Compound	Theory	Remark	Schottky barrier Φp [eV]
Ir(110)/BiOI monolayer	r2SCAN+rVV10 with HSE06 band edges	this method failed a lab check: a barrier's change between two contacts, against spectra	2.504